- HfO$_2$ (hafnium oxide) (Pca2$_1$, no. 29), V$_\text{O}$ center, 4-fold Hf-coordinated O site, mean distance 2.18 Å, total magnetic moment 1 μB for q = +1 and 0 μB for q = 0, metastable configuration for q = +1: HSE06 (remark: such barriers missed their lab check, and real ones can be far lower) classical barrier to electron trapping by the defect in charge state +1, from configuration-coordinate curves 0.43 eV, activation barrier for capture of an electron at charge +1, Marcus model 0.35 eV, classical thermal barrier for hole capture from the 1D configuration-coordinate model, starting charge state 0 2.11 eV, Marcus barrier height for hole trapping at the defect with charge 0 1.93 eV
- Si, Os$_\text{i}$ center, total magnetic moment 1 μB for q = +1 and 2 μB for q = 0: DD-r2SCAN configuration-coordinate difference ΔQ between the q = +1 and q = 0 equilibrium geometries 0.58 amu^½ Å, maximum displacement of any atom between the q = +1 and q = 0 geometries 0.03 Å
- amorphous indium gallium zinc oxide with an atomic ratio of In:Ga:Zn = 3:1:1, O atom (bonded to 3 In and 1 Ga; 3.68 Å from the defect) at interstitial H (charge -1; as H on metal; nearest metals In at 1.8 Å, Ga at 1.8 Å, In at 3.1 Å, Ga at 3.1 Å and In at 3.4 Å): HSE06 on r2SCAN geometries (remark: such values missed their lab check; a learned potential made the glass; usually not the lowest form at this charge; the sign means little, as η is near 1) oxygen-17 quadrupolar coupling C_Q -2.59 MHz
- W(110) (clean surface), surface W atom (bonded to 10 W, and to 3 C of the adsorbate; 0.1 Å above the adsorbate-free surface's top heavy atom) beside intact adsorbed aniline, areal coverage of 0.88 per square nanometer: r2SCAN+rVV10 smallest bond length d(W–W) 2.73 Å, longest W-W bond distance 3.18 Å, distance from W to the nearest C atom of the adsorbate 2.19 Å, distance from W to its farthest bonded C neighbour in the adsorbate 2.51 Å
- gas-phase reaction CH2Br2 → CHBr2 + H: ωB97M(2)//PBE0-D3(BJ) BDE_298 408.4 kJ mol⁻¹
- a-InGaZnO$_4$ obtained at a quenching rate of 270 K ps⁻¹, O atom (bonded to 3 In and 1 Zn; 2.61 Å from the defect) at an O vacancy (charge 0; the missing O was bonded to 1 In and 2 Ga; nearest metals Ga at 1.4 Å, Ga at 1.5 Å, In at 2.3 Å, In at 3.3 Å and In at 3.7 Å): HSE06 on r2SCAN geometries (remark: such values missed their lab check; a learned potential made the glass; includes a lasting rearrangement of the glass) oxygen-17 quadrupolar coupling C_Q -2.79 MHz
- bare Ru(0001), Si atom (bonded to F and 3 C) of intact adsorbed SiMe3F, coverage 0.99 per nm²: r2SCAN ΔSCF on r2SCAN+rVV10 geometries (remark: not checked against measurements; at best metastable, as a reacted form is lower) initial-state part of the Si 2p3/2 shift (relative to Si bonded to F and 3 C in gaseous SiMe3F, after adding the adsorbate-free surface's work function) 1.28 eV
- wurtzite GaN co-doped with Ca (25% of cation sites) and Zr (25% of cation sites), no applied stress, one SQS realization with cell contents Ga$_{24}$Ca$_{12}$Zr$_{12}$N$_{48}$: r2SCAN+rVV10 average Born dynamical charge of Ga transverse to the c axis 2.78 e, average Born effective charge of Ga along the c axis 2.85 e, average Born dynamical charge of Ca transverse to the c axis 2.20 e, average Born effective charge of Ca along the c axis 2.30 e, average Born dynamical charge of Zr transverse to the c axis 3.77 e, average Born effective charge of Zr along the c axis 4.05 e
- otherwise adsorbate-free GaSb(110) surface, reaction H* → H(g) (desorption of a radical) at a surface Ga atom, an adjacent Sb free of adsorbates, cell area 1.58 nm²: r2SCAN+rVV10 (remark: not checked against measurements) desorption reaction energy 1.82 eV
- one Pd adatom on defective free-standing monolayer 1T-PtSe$_2$ (one Pt vacancy), in the ground-state configuration: r2SCAN+rVV10 (remark: a much deeper state that heals the lattice may be missing) z (mid-plane of the sheet = 0) 0.14 Å, Pd Bader charge 0.24 e, Hirshfeld atomic spin moment, Pd 0.00 Bohr magnetons, total magnetic moment 0 Bohr magnetons, shortest Pd-Se distance 2.48 Å
- ionizing electron–MoF$_5$(SH) collision producing MoF$_5$ + SH⁺ + 2e in the gas phase: B2GP-PLYP-D3(BJ)//ωB97X-D3(BJ) (remark: not checked against measurements) thermochemical reaction threshold ΔE(0 K) 11.76 eV
- methylated amorphous SiO$_2$ with 2.8 Si-CH$_3$/nm² and 1.4 OH/nm² (model of SiOCH), reaction O-H* + Ru(cymene)(chd) → O-Ru(cymene)(chd·H)* (Ru(cymene)(chd) = (1,3-cyclohexadiene)(p-cymene)ruthenium) at a full inhibitor layer of (dimethylamino)trimethylsilane (bound by SiMe3(NMe2) + H* → SiC3H9* + C2H7N; 0.7 per nm²), 1.45 nm² supercell: optB88-vdW//r2SCAN+rVV10 (remark: not checked against measurements; from a constrained structure, not a true saddle; one patch of a glass that a learned potential made; the slab may have a lower form) transition-state energy relative to the separated reactants 0.46 eV, activation energy E$_a$ referenced to the adsorbed state 1.57 eV, change in transition-state energy on inhibition, inhibited minus uninhibited, most favourable site on each surface 0.74 eV
- reaction Al(CH3CH(CH2)CH3)2(hfac)* → Al(CH3CH(CH2)CH3)2* + hfac* on Al-terminated θ-CuAl2(001), hfac: hexafluoroacetylacetonate: harmonic transition-state theory on RPBE//rev-vdW-DF2 (remark: DFT didn't follow the whole path) log10 of the forward rate constant in s⁻¹ at 200 °C 6.2, log10 of the forward rate constant in s⁻¹ at 300 °C 7.6, log10 of the forward rate constant in s⁻¹ at 400 °C 8.6, log10 of the reactive sticking coefficient at 300 °C -9.3
- amorphous indium gallium zinc oxide with an atomic ratio of In:Ga:Zn = 1:3:2, O atom (bonded to 1 In and 2 Ga; to 2 Ga and 1 Zn without the defect; 3.88 Å from the defect) at an O vacancy holding one H (charge -1; as H on metal; the missing O was bonded to 1 In, 1 Ga and 1 Zn; nearest metals Zn at 1.8 Å, In at 2.3 Å, Ga at 2.8 Å, Zn at 3.2 Å and Ga at 3.5 Å): r2SCAN (remark: not checked against measurements; a learned potential made the glass; metals trap two of the electrons, and in HSE06 such forms are almost never as stable as charge +1; includes a lasting rearrangement of the glass; without the cell's charged background, about 0.2 eV higher per unit of positive charge; with the core hole its sign may differ) O 1s binding energy shift without final-state effects, relative to the O average in the defect-free film -0.22 eV, initial-state O 1s core-level shift (CLS) from the same atom's binding energy in the pristine structure -0.24 eV
- N occupying the oxygen site in amorphous 4:2:3 In-Ga-Zn oxide: DD-PBE0 (remark: a learned potential made the glass; not checked against measurements, and a related check on crystals missed; a single hole may be bound too weakly) σ of ε(+1/0) over sites 0.22 eV, σ of ε(0/-1) over sites 0.39 eV, site-to-site spread (1σ) in the (+1/0) defect level position above E$_v$ 0.22 eV, site-to-site spread (1σ) in the (0/-1) defect level position above E$_v$ 0.40 eV
- third intermediate in the aqueous cleavage of the Ge-N bond of Ge(OH)3-NHGe(OH)3 (a cluster model of the oxidised surface of a nitride of Ge) by F⁻, 3 further explicit waters, etchant at 1 mol/L, associative path; at this point: adduct: ωB97M-V/SMD//B3LYP-D4 Ge-N WBO (bond to leaving group) 0.38, IAO charge on the central Ge atom 1.70 e, IAO charge q(N) of the leaving atom -0.90 e, Wiberg bond index of the newly formed Ge–F bond 0.47